Calculated properties

| Formula | System | Functional | Remark | Harmonic wavenumber [cm-1] |
|---|---|---|---|---|
| α-cristobalite SiO2(101) with a single-silanol density of 4.9 nm⁻² | loss peak (mostly the O-H stretch of weakly hydrogen-bonded OH bonded to Si; the 2nd highest in wavenumber of 3 such) in the infrared difference spectrum (after less before, reacting groups only, field normal to the surface, 20 cm-1 line width) of the step O-MoOCl3* + H2O → O-MoOCl2(OH)* + HCl (earlier: MoOCl4 binds at O-H and loses Cl as HCl), cell area 1.6 nm² | r2SCAN+rVV10 | such values missed their lab check in r2SCAN+rVV10; the product may have lower forms | 3751 |